Simulation summary

CsK₄Bi₄ (201) in C2/m was studied in r2SCAN+rVV10, where its γ_surf equals 0.28 J/m^2. Y₂Ni₂In (010) in Cmmm (spin polarization neglected) was studied in r2SCAN meta-GGA, where its γ_surf equals 1.25 J/m^2.